Within HSE06, the (11-20) surface of Cr2AlC (R-3m) (4.2 Å film) is found to have a density of electronic states g(E) within roughly 0.2 eV on either side of the Fermi level of 0.240 states/eV per atom, a spin polarization near the Fermi level of 0.71 % and a largest on-site spin moment of 2.934 Bohr magnetons.